Formula	Functional	Remark	Result
HCOOH + O → HCOO + OH reaction with all species adsorbed on Mo(110)	harmonic transition-state theory on r2SCAN+rVV10//rev-vdW-DF2	the same calculation in rev-vdW-DF2 missed its lab check on barriers	log10 of the site-normalized forward rate constant in s⁻¹ at unit coverages, 200 °C 11.4; log10 of the site-normalized forward rate constant in s⁻¹ at unit coverages, 300 °C 11.6; log10 of the site-normalized forward rate constant in s⁻¹ at unit coverages, 400 °C 11.8; log10 of the backward rate constant in site⁻¹ s⁻¹ at 300 °C and unit coverages 10.9
bond scission of adsorbed AlHF that gives AlH* and F* on ruthenium (0001)	harmonic transition-state theory on r2SCAN+rVV10//rev-vdW-DF2	the same calculation in rev-vdW-DF2 missed its lab check on barriers	log₁₀ of the forward rate constant kf (s⁻¹) at 200 °C -9.1; log₁₀ of the forward rate constant kf (s⁻¹) at 300 °C -5.3; log₁₀ of the forward rate constant kf (s⁻¹) at 400 °C -2.5; log10 of the backward rate constant in site⁻¹ s⁻¹ at 300 °C and unit coverages 10.4